DFT results

We ran r²SCAN+rVV10 on the point defect Sb_{Te} (site 1 of 5) in Cd4Zn2STe5 [Cm] (1 in 15) and found that its calculated maximum bandgap in the neighbourhood of the Fermi energy is 0.809 eV and its calculated HOMO-LUMO gap is 0.000 eV.
We ran HSE06 on the point defect Cl_{Se} in LiH2SeI [Pmma] (1 in 8) (remark: doubtful: a missing or small moment may come from starting with too little spin, or none) and found that its calculated maximum bandgap in the neighbourhood of the Fermi energy is 1.330 eV and its calculated HOMO-LUMO gap is 0.000 eV.
When ScSnF5 [C2/c] is calculated with HSE06, the calculated maximum bandgap in the neighbourhood of the Fermi energy is 5.074 eV and the calculated HOMO-LUMO gap is 5.074 eV.
We ran HSE06 on the point defect W_{V} in NiVO4 [Imma] (1 in 6) and found that its calculated maximum bandgap in the neighbourhood of the Fermi energy is 0.496 eV, its calculated HOMO-LUMO gap is 0.000 eV, its net spin magnetisation per cell is 7 μB and its maximum local spin moment is 1.364 μB.